DFT results

rock-salt MgO, Co replacing Mg, q = +1 by HSE06 hybrid DFT -> cobalt–oxygen distance for the 6 closest oxygen neighbors 1.98 Å, k_stretch(Co–O) for the 6 nearest O atoms 3.9 eV/Å²